Simulation summary

Mn at the coherent twin boundary of a Σ3 (111)[1-10] symmetric tilt bicrystal of fcc Rh (substituting for Rh, 3.2 solute atoms per nm²) was studied in r2SCAN meta-GGA, where its shortest Mn-Rh contact equals 2.68 Å, its Bader charge of the Mn solute equals 0.90 e, its normal expansion relative to the clean grain boundary equals 0.00 Å and its magnetic moment of the Mn impurity equals 3.67 μ_B.